[DFT-r2SCAN] InGaZnO4 with an amorphous structure, O atom (bonded to 1 Ga and 2 Zn; 3.50 Å from the defect) at interstitial H (charge +1; as a hydroxyl; nearest metals Ga at 2.5 Å, Zn at 2.5 Å, Zn at 2.7 Å, Ga at 2.8 Å and Ga at 3.0 Å) (remark: such values missed their lab check; a learned potential made the glass; includes a lasting rearrangement of the glass): ¹⁷O NMR quadrupolar coupling parameter C_Q = -2.93 MHz, asymmetry parameter η of the electric field gradient tensor = 0.87